DFT results

crystal & space group & functional & remark & E$_{mix}$ (ref. Ca$_{2}$MgRh$_{2}$ and Ca$_{2}$MgCo$_{2}$, both Immm) [meV/atom] \\
\hline
Ca2MgCoRh & C2/c & optB88-vdW & doubtful: it includes the strain energy of another functional's geometry & 0.264 \\